DFT results

| Crystal | Space group | Case | Method | Remark | Marcus capture barrier (electron capture at charge 0) [eV] | Classical capture barrier from the configuration-coordinate curves (hole capture at charge -1) [eV] | Marcus capture barrier (hole capture at charge -1) [eV] |
|---|---|---|---|---|---|---|---|
| InGaZnO4 | P2/m | vacancy of In next to a vacancy of O, with its cations ordered, on the In site with 6 O neighbours at a mean 2.19 Å and the O site with 3 In + 1 Zn neighbours at a mean 2.12 Å, net spin 1 μB at charge 0 and 0 μB at charge -1 | r²SCAN | from an extrapolated curve; such barriers missed their lab check, and real ones can be far lower | 0.42 | 0.02 | 0.02 |